Computed values

[r2SCAN] NbV2Pd8 in #12: Nb 4d electron count per atom (filled states) = 4.0, centre of gravity of the occupied Nb 4d states with respect to the Fermi energy = -3.05 eV, V 3d electron count per atom (filled states) = 3.7, centre of gravity of the occupied V 3d states with respect to the Fermi energy = -1.78 eV, Pd 4d electron count per atom (filled states) = 9.2, centre of gravity of the occupied Pd 4d states with respect to the Fermi energy = -3.30 eV